Q: What does r²SCAN give for ZnIrHf₂ in Fm3̄m, no. 225?
A: The E_form is -0.57 eV atom⁻¹.

Task: estimate the r2SCAN+rVV10 result for CaSc2Se4 in P2/m.
Answer: E_form -2.07 eV atom⁻¹

Q: What does r²SCAN give for Mg2Mo2C in P-3m1?
A: The E_form is 0.01 eV atom⁻¹.

Q: What does r2SCAN+U+rVV10 give for Ni₂GeTc₂TeO₁₄ in P3̄1c, no. 163?
A: The E_form is -1.46 eV atom⁻¹.

Task: estimate the r²SCAN result for WTaRbO₆ in Pnma, no. 62.
Answer: E_form -2.57 eV atom⁻¹

Task: estimate the r²SCAN result for AlV₂B₆ in P6/mmm, no. 191.
Answer: E_form -0.51 eV atom⁻¹

Q: What does r²SCAN give for ScZn2 in P6/mmm?
A: The E_form is -0.41 eV atom⁻¹.

Q: What does r²SCAN give for Y4BiSb3 in R-3m?
A: The E_form is -1.33 eV atom⁻¹.

Q: What does r²SCAN give for Ge₂Sb₂O₉ in C2/c, no. 15?
A: The E_form is -1.57 eV atom⁻¹.

Task: estimate the r2SCAN+rVV10 result for wurtzite BeTe.
Answer: E_form -0.46 eV atom⁻¹

Q: What does r2SCAN+rVV10 give for Na₂SbOF₅ in Pca2₁, no. 29?
A: The E_form is -2.60 eV atom⁻¹.

Task: estimate the r²SCAN result for LuSiBO₅ in P2₁/c, no. 14.
Answer: E_form -3.21 eV atom⁻¹